First-principles data

PtSbAs (P2_1/c, No. 14) by r²SCAN => permittivity at 633 nm (ε1) 20, permittivity at 633 nm (ε2) 25